{"compound": "gas-phase reaction Si(CH3)3(N(CH3)2) + Si(OOH)(OSiH3)3 → Si(CH3)3(OOSi(OSiH3)3) + HN(CH3)2", "system": "second reactant: a molecular model of a hydroperoxide; surface modeled: silica", "method": "PBE0-D3(BJ)//ωB97X-D3(BJ)", "remark": "not checked against measurements", "reaction enthalpy at 298 K [kJ/mol]": -58.5}
{"compound": "Ni at the (10-11)[1-210] symmetric tilt boundary in hexagonal close-packed Ru", "system": "solute concentration per unit boundary area: 1.52 nm⁻²", "method": "r2SCAN", "remark": "this method missed its lab check", "segregation energy from its most stable site in bulk Ru (negative if bound) (most stable site) [eV]": -0.48}
{"compound": "amorphous In-Zn oxide (In:Zn = 5:1)", "system": "O atom (bonded to 3 In; 3.87 Å from the defect) at interstitial H (charge +1; as a hydroxyl; nearest metals In at 2.6 Å, In at 2.7 Å, In at 2.7 Å, In at 2.8 Å and In at 3.0 Å)", "method": "LAK on r2SCAN geometries", "remark": "such values missed their lab check; a learned potential made the glass", "quadrupole coupling C_Q of ¹⁷O [MHz]": 3.14}
{"compound": "monoclinic P21/c HfO2 co-doped with In (3.12%) and Ta (3.12%) on the cation sublattice", "system": "zero stress, one Hf30InTaO64 special quasirandom structure (SQS)", "method": "HSE06 on r2SCAN+rVV10 geometries", "remark": "not checked against measurements", "highest filled level relative to the polar Pca21 phase's (aligned at the anions) [eV]": 0.04, "lowest empty level relative to the polar Pca21 phase's (aligned at the anions) [eV]": -0.06}
{"compound": "nitrogen-on-oxygen substitutional defect in InGaZnO4 (amorphous, 3 K/ps cooling)", "system": "mean over 5 sites with 2 In + 1 Ga + 1 Zn around the defect's anion, Fermi level at the conduction band minimum, against ½N2 and ½O2", "method": "HSE06", "remark": "a learned potential made the glass; not checked against measurements, and a related check on crystals missed", "formation energy (charge -1) [eV]": 3.66}
{"compound": "amorphous In-Ga-Zn oxide (In:Ga:Zn = 4:1:1)", "system": "O atom (bonded to 4 In; 3.17 Å from the defect) at interstitial H (charge -1; as a hydroxyl; nearest metals In at 2.3 Å, Zn at 2.4 Å, In at 2.6 Å, In at 2.7 Å and In at 3.4 Å)", "method": "LAK on r2SCAN geometries", "remark": "such values missed their lab check; a learned potential made the glass; it may ionize in a larger cell; metals trap two of the electrons, and in HSE06 such forms are almost never as stable as charge +1; includes a lasting rearrangement of the glass", "quadrupole coupling C_Q of ¹⁷O [MHz]": 1.88}
{"compound": "TiN(111) + 1 ML O (next-layer N sites) + 1/3 ML H (on O)", "system": "reaction OH* + aniline → NHPh* + H2O, 0.93 nm² supercell", "method": "r2SCAN+rVV10", "remark": "not checked against measurements", "reaction energy (from the separated reactants to the adsorbed products) [eV]": 0.59, "reaction energy (from the separated reactants to the separated products) [eV]": 1.29, "desorption energy of the gaseous product [eV]": 0.70}
{"compound": "bare RuAl (110) substrate", "system": "surface Al atom (bonded to 6 Ru and 4 Al, and to Ru of the adsorbate; 0.3 Å below the adsorbate-free surface's top heavy atom) beside intact adsorbed (benzene)(1,3-cyclohexadiene)ruthenium, adsorption density 1.00 nm⁻²", "method": "r2SCAN+rVV10", "remark": "partly dissociated, with a bond stretched by over 18%; at best metastable, as a reacted form is lower", "shortest bond length Al-Ru [Å]": 2.39, "longest bond length Al-Ru [Å]": 2.67, "shortest bond length Al-Al [Å]": 2.69, "longest bond length Al-Al [Å]": 2.95, "bond length Al-Ru (to the adsorbate) [Å]": 2.36}
{"compound": "gaseous Zn(tBu)2⁻", "system": "doublet, anion of: bis(tert-butyl)zinc", "method": "ωB97X-D3(BJ)", "remark": "the ion is at best metastable", "Hirshfeld charge on the Zn atom [e]": 0.07, "Hirshfeld charge on each tert-butyl ligand [e]": -0.54, "Hirshfeld spin population on the Zn atom": 0.62, "Hirshfeld spin population on each tert-butyl ligand": 0.19}
{"compound": "a-Si3N4 slab terminated by NH2 (4.3 nm⁻²) and NH (4.3 nm⁻²)", "system": "reaction RuCpEt(CO)2 → Ru(C5H5)Et(CO)* + CO (RuCpEt(CO)2 = dicarbonyl(cyclopentadienyl)(ethyl)ruthenium) at a full inhibitor layer of acetic acid (bound by AcOH + NH2* → C2H3O2* + NH3; 4.3 per nm²), at a gas pressure of 10 Pa, in a 1.16 nm² simulation cell", "method": "transition-state theory on rev-vdW-DF2//r2SCAN+rVV10", "remark": "not checked against measurements; a higher saddle may lie on the way; its edge-sharing tetrahedra may be unusually reactive; no saddle was found; one patch of a glass that a learned potential made; the products lie above the transition state; the slab has a lower form; with estimated vibrations", "log10 of the net rate per site in s⁻¹, ignoring competing reactions (150 °C)": -31.7, "log10 of the net rate per site in s⁻¹, ignoring competing reactions (250 °C)": -26.1, "log10 of the net rate per site in s⁻¹, ignoring competing reactions (350 °C)": -22.2}
{"compound": "antipolar Pbca ZrO2 (011) slab in vacuum (8 cation layers)", "system": "Miller indices referred to a 10.1 × 5.3 × 5.1 Å cell, clean surface", "method": "one-shot HSE06 on r2SCAN+rVV10 orbitals and geometries", "remark": "not checked against measurements; the k-mesh can miss a band edge", "electron affinity (from the bulk band edge, mean of both faces) [eV]": 2.08}
{"compound": "monoclinic HfO2", "space_group": "P2_1/c, No. 14", "system": "nitrogen–tin defect pair (NO–SnHf), O site (4 × Hf, 2.14–2.25 Å), q = -1", "method": "r2SCAN", "Bader charge of O (one atom 2.3 Å from the defect's centre) [e]": -1.34, "Bader charge of O (mean over 2 atoms 2.4 Å from the defect's centre) [e]": -1.32, "Bader charge of Hf (one atom 2.6 Å from the defect's centre) [e]": 2.60, "Bader charge of O (mean over 2 atoms 2.7 Å from the defect's centre) [e]": -1.33, "Bader charge of Hf (one atom 2.8 Å from the defect's centre) [e]": 2.61, "Bader charge of Hf (one atom 3.0 Å from the defect's centre) [e]": 2.62}